Calculated properties

Formula & Space group & Method & Remark & Average distance from the B site to the atoms in its nearest-neighbour shell [Å] \\
\hline
B$_{8}$N$_{3}$As$_{4}$Sb & P3m1 & r²SCAN & doubtful: the result may have an error that comes from the set-up or the analysis & 1.922 \\
B$_{4}$NP$_{2}$Sb & Pm & r²SCAN & - & 1.874 \\